Computed values

With r²SCAN+rVV10, we obtain for BaAg2GeSe2S2 (C2, no. 5) a nearest-neighbour Ge–S distance of 2.22 Å, a nearest-neighbour Ge–Se distance of 2.36 Å, a nearest-neighbour Ag–S distance of 2.49 Å and a nearest-neighbour Ba–S distance of 3.32 Å.

With r²SCAN+rVV10, we obtain for BaTm2S4 (Pnma) a nearest-neighbour Tm–S distance of 2.65 Å and a nearest-neighbour Ba–S distance of 3.16 Å.

With DFT (r2SCAN), we obtain for Al3BC3 (P63cm, no. 185) a nearest-neighbour B–C distance of 1.42 Å and a nearest-neighbour Al–C distance of 1.98 Å.

With DFT (r2SCAN), we obtain for AlNbO4 (P2/c, no. 13) a nearest-neighbour Al–O distance of 1.88 Å and a nearest-neighbour Nb–O distance of 1.90 Å.